Computed values

Within r2SCAN+SOC, conduction-band electrons in ZnIn2SnO6 in #146 is found to have a peak thermoelectric power factor per relaxation time at 300 K of 1.9 ×10¹⁰ W/(m K² s), a peak thermoelectric power factor per relaxation time at 600 K of 5.1 ×10¹⁰ W/(m K² s) and a peak thermoelectric power factor per relaxation time at 900 K of 9.3 ×10¹⁰ W/(m K² s). Conduction-band electrons in Ba2InTaO6 (barium indium tantalate) in #225 was studied in r2SCAN+SOC, where its peak thermoelectric power factor per relaxation time at 300 K equals 27 ×10¹⁰ W/(m K² s), its peak thermoelectric power factor per relaxation time at 600 K equals 35 ×10¹⁰ W/(m K² s) and its peak thermoelectric power factor per relaxation time at 900 K equals 37 ×10¹⁰ W/(m K² s).